DFT results

formula  theory  remark  result
Zr on W's site in free-standing monolayer 2H-WSe2  rev-vdW-DF2  a lower bound, as the guest's own compounds aren't counted; not checked against measurements  uncharged-defect formation energy (W-rich, μ_Zr from bulk hcp Zr) -0.92 eV; uncharged-defect formation energy (Se-rich, μ_Zr from bulk hcp Zr) -2.40 eV
C_S + V_S (same atomic plane) in a free-standing 2H-WS₂ ML  HSE06  a lower bound, as the guest's own compounds aren't counted; not checked against measurements  formation energy in the neutral charge state in the W-rich limit, with C referenced to graphite 4.33 eV; formation energy in the neutral charge state in the S-rich limit, with C referenced to graphite 7.07 eV
Mo interstitial defect inside an unsupported 2H-MoS₂ monolayer with 2% in-plane biaxial tensile strain  rev-vdW-DF2  not checked against measurements  formation enthalpy of the neutral defect with respect to bcc Mo 3.58 eV; neutral-state formation energy at the Mo-rich chemical potential limit 3.58 eV; neutral-state formation energy at the S-rich chemical potential limit 6.22 eV
W on Mo's site in free-standing monolayer 2H-MoSe2  HSE06  not checked against measurements  neutral formation energy with elemental references body-centred cubic tungsten and molybdenum 0.35 eV
Cl substituting for S in free-standing monolayer 1T-ZrS₂  rev-vdW-DF2  depends on the cell's size; not checked against measurements  formation energy in the neutral charge state with gas-phase Cl₂ and α-S as references -0.60 eV
free-standing 2H-MoTe₂ monolayer with In at the Mo site  HSE06  not checked against measurements  formation energy when neutral (from solid In and bcc Mo) 3.18 eV
substitutional P on the Se site in a freestanding puckered GeSe monolayer  rev-vdW-DF2  a carrier spreads over the cell; not checked against measurements  formation energy when neutral (from black P and solid Se) 1.22 eV
Sn substituting for N in free-standing single-layer h-BN  r2SCAN+rVV10  depends on the cell's size; not checked against measurements  formation energy when neutral (from α-Sn and N2 gas) 8.59 eV
H interstitial inside the layer of free-standing monolayer 1T-PtSe₂  HSE06  a hybrid suits the metal reservoir poorly; not checked against measurements  E_form (neutral, from H₂ gas) 0.97 eV
Y substituting for Hf in free-standing monolayer 1T-HfS₂  r2SCAN+rVV10  depends on the cell's size; a lower bound, as the guest's own compounds aren't counted; not checked against measurements  uncharged-defect formation energy (Hf-rich, μ_Y from bulk hcp Y) 0.56 eV; uncharged-defect formation energy (S-rich, μ_Y from bulk hcp Y) -4.65 eV
Au on S's site in free-standing monolayer 1T-SnS2  r2SCAN+rVV10  depends on the cell's size; a lower bound, as the guest's own compounds aren't counted; not checked against measurements  neutral dopant formation energy in Sn-rich conditions with fcc Au as the dopant reference 1.82 eV; neutral dopant formation energy in S-rich conditions with fcc Au as the dopant reference 2.51 eV
a vacancy of S beside a vacancy of S in the same plane in free-standing monolayer 1T-PtS2  rev-vdW-DF2  not checked against measurements  formation energy in the 0 charge state from α-S 3.70 eV; neutral-state formation energy at the Pt-rich chemical potential limit 2.71 eV; neutral-state formation energy at the S-rich chemical potential limit 3.70 eV
O_Se in free-standing monolayer InSe  rev-vdW-DF2  not checked against measurements  E_form (neutral, O₂(g) and Se(s) reservoirs) -1.15 eV